DFT results

Within r2SCAN meta-GGA, TaNb6Mo2 in C2/m, #12 is found to have a resistivity–mean free path product along the worst axis of 9.28 ×10⁻¹⁶ Ω m².
Within r2SCAN meta-GGA, Ca2AuAs2 in C2/m, #12 is found to have a resistivity–mean free path product along the worst axis of 882 ×10⁻¹⁶ Ω m².